{"compound": "alpha-ThSi2-type LaSi2", "space_group": "I41/amd", "method": "r²SCAN", "400–700 nm absorption cross section per volume of a sphere in water in the small-particle limit [μm²/μm³]": 17, "700–1350 nm absorption cross section per volume of a sphere in water in the small-particle limit [μm²/μm³]": 5.9}
{"compound": "AuCdSb", "space_group": "F-43m", "method": "r²SCAN", "400–700 nm absorption cross section per volume of a sphere in water in the small-particle limit [μm²/μm³]": 9.6, "700–1350 nm absorption cross section per volume of a sphere in water in the small-particle limit [μm²/μm³]": 6.2}
{"compound": "NdZn2", "space_group": "Imma", "method": "r²SCAN", "400–700 nm absorption cross section per volume of a sphere in water in the small-particle limit [μm²/μm³]": 20, "700–1350 nm absorption cross section per volume of a sphere in water in the small-particle limit [μm²/μm³]": 5.6}
{"compound": "beta-Nb2N", "method": "r²SCAN", "400–700 nm absorption cross section per volume of a sphere in water in the small-particle limit [μm²/μm³]": 11, "700–1350 nm absorption cross section per volume of a sphere in water in the small-particle limit [μm²/μm³]": 3.5}
{"compound": "Ni4Pd2Pt", "space_group": "Cmmm", "method": "r²SCAN", "400–700 nm absorption cross section per volume of a sphere in water in the small-particle limit [μm²/μm³]": 16, "700–1350 nm absorption cross section per volume of a sphere in water in the small-particle limit [μm²/μm³]": 2.9}
{"compound": "La3CuZn3", "space_group": "Imm2", "method": "r²SCAN", "400–700 nm absorption cross section per volume of a sphere in water in the small-particle limit [μm²/μm³]": 25, "700–1350 nm absorption cross section per volume of a sphere in water in the small-particle limit [μm²/μm³]": 4.0}
{"compound": "Mg2Ag2Au3", "space_group": "C2/m", "method": "r²SCAN", "400–700 nm absorption cross section per volume of a sphere in water in the small-particle limit [μm²/μm³]": 23, "700–1350 nm absorption cross section per volume of a sphere in water in the small-particle limit [μm²/μm³]": 2.0}
{"compound": "Zr2CoZn", "space_group": "P4/mmm", "method": "r²SCAN", "400–700 nm absorption cross section per volume of a sphere in water in the small-particle limit [μm²/μm³]": 13, "700–1350 nm absorption cross section per volume of a sphere in water in the small-particle limit [μm²/μm³]": 5.3}